wet-etch step in which aqueous HF2⁻ breaks the Si-Ge bond of the SiGe cluster model SiH2(GeH3)-GeH3, explicit solvation by 4 further H2O, 1 mol dm⁻³ etchant, by an associative mechanism
functional: LC-ωPBE-D3(BJ)/SMD//B3LYP-D4
remark: this method missed its lab check; the change with temperature is unreliable; ωB97M-V's barriers for Ge and SiGe are far above those from measured etch rates
log10(k_Eyring/s⁻¹) per bond at 80 °C with 1 mol/L etchant: -4.0